Calculated properties

AuCu3-type YIn3 [Pm-3m], r2SCAN structure; LAK + Boltzmann transport with a constant relaxation time (remark: the same calculation in r2SCAN missed its lab check on Hall coefficients for a constant mean free path); ordinary Hall coefficient R0 in the weak-field limit at 295 K (negative for electron-like carriers) -3.83 ×10⁻¹⁰ m³/C
D022 NbNi3; RPBE + Boltzmann transport with electron-phonon scattering (remark: the same calculation in r2SCAN missed its lab check on Hall coefficients for a constant mean free path); ordinary Hall coefficient R0 at 295 K in a weak field parallel to a (negative for electron-like carriers) 1.74 ×10⁻¹⁰ m³/C; 295 K low-field ordinary Hall coefficient (B along c, electrons negative, holes positive) 2.30 ×10⁻¹⁰ m³/C; orientationally averaged weak-field ordinary Hall coefficient at 295 K 1.93 ×10⁻¹⁰ m³/C; phonon-limited Hall mobility at 295 K from direction-averaged transport coefficients 16 cm2/V·s
orthorhombic IrNb [Pmma, orthorhombic], r2SCAN-optimized geometry with lattice parameters b < c < a; PBEsol + Boltzmann transport with a constant mean free path (remark: the same calculation in r2SCAN missed its lab check); ordinary Hall coefficient R0 at 295 K in a weak field parallel to a (negative for electron-like carriers) 0.073 ×10⁻¹⁰ m³/C; normal Hall coefficient at 295 K (low field along b, negative for n-type conduction) 1.51 ×10⁻¹⁰ m³/C; 295 K low-field ordinary Hall coefficient (B along c, electrons negative, holes positive) 0.846 ×10⁻¹⁰ m³/C; orientationally averaged weak-field ordinary Hall coefficient at 295 K 0.809 ×10⁻¹⁰ m³/C
orthorhombic Pd3S [Cmcm, orthorhombic], r2SCAN-optimized geometry with lattice parameters b < c < a; LAK + Boltzmann transport with a constant mean free path (remark: the same calculation in r2SCAN missed its lab check; the mean Hall coefficient's sign depends on the scattering that is assumed; so anisotropic that a polycrystal's value can lie far from the mean); ordinary Hall coefficient R0 at 295 K in a weak field parallel to a (negative for electron-like carriers) -9.73 ×10⁻¹⁰ m³/C; normal Hall coefficient at 295 K (low field along b, negative for n-type conduction) -2.43 ×10⁻¹⁰ m³/C; 295 K low-field ordinary Hall coefficient (B along c, electrons negative, holes positive) 3.54 ×10⁻¹⁰ m³/C; orientationally averaged weak-field ordinary Hall coefficient at 295 K -2.87 ×10⁻¹⁰ m³/C
HfRhGe [P-62m], r2SCAN structure; LAK + Boltzmann transport with a constant relaxation time (remark: the same calculation in r2SCAN missed its lab check on Hall coefficients for a constant mean free path); ordinary Hall coefficient R0 at 295 K in a weak field parallel to a (negative for electron-like carriers) 1.18 ×10⁻¹⁰ m³/C; 295 K low-field ordinary Hall coefficient (B along c, electrons negative, holes positive) 6.05 ×10⁻¹⁰ m³/C; orientationally averaged weak-field ordinary Hall coefficient at 295 K 2.80 ×10⁻¹⁰ m³/C
cubic Pd3S4Y [Pm-3n, cubic], r²SCAN geometry; r2SCAN + Boltzmann transport with a constant mean free path (remark: this method missed its lab check; the mean Hall coefficient's sign depends on the scattering that is assumed; the bands' parts of the mean Hall coefficient nearly cancel, so unequal scattering could change even its sign); ordinary Hall coefficient R0 in the weak-field limit at 295 K (negative for electron-like carriers) 2.10 ×10⁻¹⁰ m³/C
tetragonal Ba2Nb5O9 [P4/mmm, tetragonal], r²SCAN geometry; r2SCAN + spin-orbit coupling + Boltzmann transport with a constant mean free path (remark: the same calculation in r2SCAN missed its lab check; so anisotropic that a polycrystal's value can lie far from the mean); ordinary Hall coefficient R0 at 295 K in a weak field parallel to a (negative for electron-like carriers) -3.00 ×10⁻¹⁰ m³/C; 295 K low-field ordinary Hall coefficient (B along c, electrons negative, holes positive) -4.10 ×10⁻¹⁰ m³/C; orientationally averaged weak-field ordinary Hall coefficient at 295 K -3.37 ×10⁻¹⁰ m³/C
orthorhombic Br5C2La4 [Immm, orthorhombic], structure optimized with r2SCAN, axes chosen so that c > b > a; LAK + Boltzmann transport with a constant relaxation time (remark: the same calculation in r2SCAN missed its lab check on Hall coefficients for a constant mean free path; without dispersion, so weakly bound layers or chains may lie too far apart; a component's sign depends on the scattering that is assumed; may not be converged; so anisotropic that a polycrystal's value can lie far from the mean; numerically unsure, as it hardly conducts in one direction); ordinary Hall coefficient R0 at 295 K in a weak field parallel to a (negative for electron-like carriers) -86.0 ×10⁻¹⁰ m³/C; normal Hall coefficient at 295 K (low field along b, negative for n-type conduction) -17.1 ×10⁻¹⁰ m³/C; 295 K low-field ordinary Hall coefficient (B along c, electrons negative, holes positive) -23.6 ×10⁻¹⁰ m³/C; orientationally averaged weak-field ordinary Hall coefficient at 295 K -42.2 ×10⁻¹⁰ m³/C
orthorhombic Ge8Ni5Sc9 [Immm, orthorhombic], structure optimized with r2SCAN, axes chosen so that c > b > a; PBEsol + Boltzmann transport with a constant relaxation time (remark: the same calculation in r2SCAN missed its lab check on Hall coefficients for a constant mean free path; a component's sign depends on the scattering that is assumed; may not be converged; so anisotropic that a polycrystal's value can lie far from the mean); ordinary Hall coefficient R0 at 295 K in a weak field parallel to a (negative for electron-like carriers) 7.16 ×10⁻¹⁰ m³/C; normal Hall coefficient at 295 K (low field along b, negative for n-type conduction) 0.427 ×10⁻¹⁰ m³/C; 295 K low-field ordinary Hall coefficient (B along c, electrons negative, holes positive) 0.031 ×10⁻¹⁰ m³/C; orientationally averaged weak-field ordinary Hall coefficient at 295 K 2.54 ×10⁻¹⁰ m³/C
orthorhombic BRe3 [Cmcm, orthorhombic], r2SCAN-relaxed structure, a < c < b; PBEsol + Boltzmann transport with a constant relaxation time (remark: the same calculation in r2SCAN missed its lab check on Hall coefficients for a constant mean free path; so anisotropic that a polycrystal's value can lie far from the mean); ordinary Hall coefficient R0 at 295 K in a weak field parallel to a (negative for electron-like carriers) -1.41 ×10⁻¹⁰ m³/C; normal Hall coefficient at 295 K (low field along b, negative for n-type conduction) -0.759 ×10⁻¹⁰ m³/C; 295 K low-field ordinary Hall coefficient (B along c, electrons negative, holes positive) -0.811 ×10⁻¹⁰ m³/C; orientationally averaged weak-field ordinary Hall coefficient at 295 K -0.992 ×10⁻¹⁰ m³/C
hexagonal HfNi3 [P6_3/mmc, hexagonal], r²SCAN geometry; r2SCAN + spin-orbit coupling + Boltzmann transport with a constant relaxation time (remark: the same calculation in r2SCAN missed its lab check on Hall coefficients for a constant mean free path; the mean Hall coefficient's sign depends on the scattering that is assumed; so anisotropic that a polycrystal's value can lie far from the mean); ordinary Hall coefficient R0 at 295 K in a weak field parallel to a (negative for electron-like carriers) 20.0 ×10⁻¹⁰ m³/C; 295 K low-field ordinary Hall coefficient (B along c, electrons negative, holes positive) 55.6 ×10⁻¹⁰ m³/C; orientationally averaged weak-field ordinary Hall coefficient at 295 K 31.9 ×10⁻¹⁰ m³/C
tetragonal Ge3IrSr [I4mm, tetragonal], r²SCAN geometry; HSE06 + Boltzmann transport with a constant relaxation time (remark: the same calculation in r2SCAN missed its lab check on Hall coefficients for a constant mean free path; the mean Hall coefficient's sign depends on the scattering that is assumed); ordinary Hall coefficient R0 at 295 K in a weak field parallel to a (negative for electron-like carriers) 2.11 ×10⁻¹⁰ m³/C; 295 K low-field ordinary Hall coefficient (B along c, electrons negative, holes positive) 3.98 ×10⁻¹⁰ m³/C; orientationally averaged weak-field ordinary Hall coefficient at 295 K 2.73 ×10⁻¹⁰ m³/C
orthorhombic Au3Rb2 [Immm, orthorhombic], structure optimized with r2SCAN, axes chosen so that c > b > a; HSE06 + Boltzmann transport with a constant mean free path (remark: the same calculation in r2SCAN missed its lab check; so anisotropic that a polycrystal's value can lie far from the mean); ordinary Hall coefficient R0 at 295 K in a weak field parallel to a (negative for electron-like carriers) -6.32 ×10⁻¹⁰ m³/C; normal Hall coefficient at 295 K (low field along b, negative for n-type conduction) -7.16 ×10⁻¹⁰ m³/C; 295 K low-field ordinary Hall coefficient (B along c, electrons negative, holes positive) 1.20 ×10⁻¹⁰ m³/C; orientationally averaged weak-field ordinary Hall coefficient at 295 K -4.09 ×10⁻¹⁰ m³/C
AgBiO3 [R-3], r2SCAN structure; r2SCAN + Boltzmann transport with a constant mean free path (remark: this method missed its lab check; its Fermi surface is small, so slight doping could change this greatly); ordinary Hall coefficient R0 at 295 K in a weak field parallel to a (negative for electron-like carriers) -10.3 ×10⁻¹⁰ m³/C; 295 K low-field ordinary Hall coefficient (B along c, electrons negative, holes positive) -113 ×10⁻¹⁰ m³/C; orientationally averaged weak-field ordinary Hall coefficient at 295 K -44.5 ×10⁻¹⁰ m³/C
LiB [P63/mmc], r2SCAN structure; HSE06 + Boltzmann transport with a constant relaxation time (remark: the same calculation in r2SCAN missed its lab check on Hall coefficients for a constant mean free path; the lattice has imaginary phonons at 295 K in one or more functionals; the mean Hall coefficient's sign depends on the scattering that is assumed; so anisotropic that a polycrystal's value can lie far from the mean); ordinary Hall coefficient R0 at 295 K in a weak field parallel to a (negative for electron-like carriers) 0.932 ×10⁻¹⁰ m³/C; 295 K low-field ordinary Hall coefficient (B along c, electrons negative, holes positive) 7.55 ×10⁻¹⁰ m³/C; orientationally averaged weak-field ordinary Hall coefficient at 295 K 3.14 ×10⁻¹⁰ m³/C
hexagonal Ir3Y5 [P6_3/mcm, hexagonal], r²SCAN geometry; r2SCAN + spin-orbit coupling + Boltzmann transport with a constant mean free path (remark: the same calculation in r2SCAN missed its lab check; the structure isn't fully relaxed; the mean Hall coefficient's sign depends on the scattering that is assumed); ordinary Hall coefficient R0 at 295 K in a weak field parallel to a (negative for electron-like carriers) 3.75 ×10⁻¹⁰ m³/C; 295 K low-field ordinary Hall coefficient (B along c, electrons negative, holes positive) 7.96 ×10⁻¹⁰ m³/C; orientationally averaged weak-field ordinary Hall coefficient at 295 K 5.16 ×10⁻¹⁰ m³/C
cubic CrGa4 [Im-3m, cubic], r²SCAN geometry; LAK + Boltzmann transport with a constant relaxation time (remark: the same calculation in r2SCAN missed its lab check on Hall coefficients for a constant mean free path; the mean Hall coefficient's sign depends on the scattering that is assumed; may not be converged); ordinary Hall coefficient R0 in the weak-field limit at 295 K (negative for electron-like carriers) 3.14 ×10⁻¹⁰ m³/C
Pd2B [Pnnm], r2SCAN structure, axes c < a < b; r2SCAN + spin-orbit coupling + Boltzmann transport with a constant mean free path (remark: the same calculation in r2SCAN missed its lab check; so anisotropic that a polycrystal's value can lie far from the mean); ordinary Hall coefficient R0 at 295 K in a weak field parallel to a (negative for electron-like carriers) 2.25 ×10⁻¹⁰ m³/C; normal Hall coefficient at 295 K (low field along b, negative for n-type conduction) -0.489 ×10⁻¹⁰ m³/C; 295 K low-field ordinary Hall coefficient (B along c, electrons negative, holes positive) 0.966 ×10⁻¹⁰ m³/C; orientationally averaged weak-field ordinary Hall coefficient at 295 K 0.908 ×10⁻¹⁰ m³/C
hexagonal AlMgY [P-62m, hexagonal], r²SCAN geometry; r2SCAN + spin-orbit coupling + Boltzmann transport with a constant mean free path (remark: the same calculation in r2SCAN missed its lab check; the mean Hall coefficient's sign depends on the scattering that is assumed; so anisotropic that a polycrystal's value can lie far from the mean); ordinary Hall coefficient R0 at 295 K in a weak field parallel to a (negative for electron-like carriers) -38.1 ×10⁻¹⁰ m³/C; 295 K low-field ordinary Hall coefficient (B along c, electrons negative, holes positive) -7.49 ×10⁻¹⁰ m³/C; orientationally averaged weak-field ordinary Hall coefficient at 295 K -27.9 ×10⁻¹⁰ m³/C
orthorhombic B2Ru [Pmmn, orthorhombic], r2SCAN-relaxed structure, a < c < b; r2SCAN + Boltzmann transport with a constant mean free path (remark: this method missed its lab check; a component's sign depends on the scattering that is assumed; the bands' parts of the mean Hall coefficient nearly cancel, so unequal scattering could change even its sign); ordinary Hall coefficient R0 at 295 K in a weak field parallel to a (negative for electron-like carriers) -2.67 ×10⁻¹⁰ m³/C; normal Hall coefficient at 295 K (low field along b, negative for n-type conduction) -0.785 ×10⁻¹⁰ m³/C; 295 K low-field ordinary Hall coefficient (B along c, electrons negative, holes positive) 4.18 ×10⁻¹⁰ m³/C; orientationally averaged weak-field ordinary Hall coefficient at 295 K 0.244 ×10⁻¹⁰ m³/C
tetragonal LuPd2Si2 [I4/mmm, tetragonal], r²SCAN geometry; r2SCAN + Boltzmann transport with a constant mean free path (remark: this method missed its lab check; the bands' parts of the mean Hall coefficient nearly cancel, so unequal scattering could change even its sign); ordinary Hall coefficient R0 at 295 K in a weak field parallel to a (negative for electron-like carriers) 1.42 ×10⁻¹⁰ m³/C; 295 K low-field ordinary Hall coefficient (B along c, electrons negative, holes positive) -1.04 ×10⁻¹⁰ m³/C; orientationally averaged weak-field ordinary Hall coefficient at 295 K 0.597 ×10⁻¹⁰ m³/C
tetragonal Ag2Lu [I4/mmm, tetragonal]; RPBE + Boltzmann transport with electron-phonon scattering (remark: the same calculation in r2SCAN missed its lab check on Hall coefficients for a constant mean free path); ordinary Hall coefficient R0 at 295 K in a weak field parallel to a (negative for electron-like carriers) -3.00 ×10⁻¹⁰ m³/C; 295 K low-field ordinary Hall coefficient (B along c, electrons negative, holes positive) 0.570 ×10⁻¹⁰ m³/C; orientationally averaged weak-field ordinary Hall coefficient at 295 K -1.81 ×10⁻¹⁰ m³/C; phonon-limited Hall mobility at 295 K from direction-averaged transport coefficients 24 cm2/V·s
orthorhombic InNa2 [C222_1, orthorhombic], r2SCAN-relaxed structure, a < c < b; PBEsol + Boltzmann transport with a constant mean free path (remark: the same calculation in r2SCAN missed its lab check; its Fermi surface is small, so slight doping could change this greatly); ordinary Hall coefficient R0 at 295 K in a weak field parallel to a (negative for electron-like carriers) -53.6 ×10⁻¹⁰ m³/C; normal Hall coefficient at 295 K (low field along b, negative for n-type conduction) -135 ×10⁻¹⁰ m³/C; 295 K low-field ordinary Hall coefficient (B along c, electrons negative, holes positive) -133 ×10⁻¹⁰ m³/C; orientationally averaged weak-field ordinary Hall coefficient at 295 K -107 ×10⁻¹⁰ m³/C
Li [Im-3m], r2SCAN structure; LAK + Boltzmann transport with a constant mean free path (remark: the same calculation in r2SCAN missed its lab check); ordinary Hall coefficient R0 in the weak-field limit at 295 K (negative for electron-like carriers) -1.31 ×10⁻¹⁰ m³/C